Simulation summary

crystal; space group; case; functional; surface energy [J/m2]; lab value
orthorhombic Cd2ZnO3; Cmc2_1, no. 36; (110) surface plane; DFT-r2SCAN; 1.01; -
orthorhombic Pd4ZnSi; Pnma, no. 62; (210) surface plane; RPBE; 1.09; -
body-centered cubic vanadium; -; (110) surface plane; r2SCAN+rVV10; 2.93; V (bcc, Im-3m): mean surface energy = 2.5 J/m²
monoclinic TaS5; P2_1/m, no. 11; (001) surface plane; r2SCAN+rVV10; 0.15; -
monoclinic Bi3Ta12SbO36; Cm, no. 8; (100) surface plane; DFT-r2SCAN; 0.91; -
orthorhombic Ti5Ir; Cmmm, no. 65; (031) surface plane; DFT-r2SCAN; 2.08; -
orthorhombic AcCoC2; Amm2, no. 38; (100) surface plane, non-spin-polarized; DFT-r2SCAN; 1.42; -
hexagonal CsK3; P6_3/mmc, no. 194; (10-12) surface plane; r2SCAN+rVV10; 0.13; -
Zr2Ni2Ag; P4/mbm; (110) surface, no spin; DFT-r2SCAN; 1.89; -
tetragonal perovskite PTO; -; (100) surface plane; DFT-r2SCAN; 0.82; -
monoclinic Hg3SeS2; Cc, no. 9; (22-1) surface plane; r2SCAN+rVV10; 0.37; -
trigonal Cr5Si; P-3m1, no. 164; (10-12) surface plane, non-spin-polarized; DFT-PBEsol; 3.37; -
magnesium metasilicate post-perovskite; Cmcm, no. 63; (112) surface plane; DFT-r2SCAN; 0.80; -
orthorhombic NaGe2N3; Cmc2_1, no. 36; (110) surface plane; r2SCAN+rVV10; 1.42; -
cubic Er2Ni21B6; Fm-3m, no. 225; (100) surface plane; DFT-r2SCAN; 2.36; -
tetragonal Mg36TcIr17; P4/mmm, no. 123; (101) surface plane; DFT-PBEsol; 1.29; -